Simulation summary

Q: What does r²SCAN give for TaMn₂Pt [No. 123]?
A: The sizes of spin moments (with spin-orbit coupling, Ta) is 0.88 μB, the sizes of spin moments (with spin-orbit coupling, Mn) is 3.13 μB and the net spin moment (with spin-orbit coupling) is 4.97 μB per formula unit.

Q: What does r²SCAN give for SrPt₂GaSn [No. 11]?
A: The field gradient Vzz (Sr) is -2.87 ×10²¹ V/m², the field gradient's asymmetry (Sr) is 0.57, the quadrupole coupling size (Sr) is 21.1 MHz, the highest NQR line (Sr) is 3.43 MHz, the field gradient Vzz (Ga) is 3.42 ×10²¹ V/m² and the field gradient's asymmetry (Ga) is 0.01.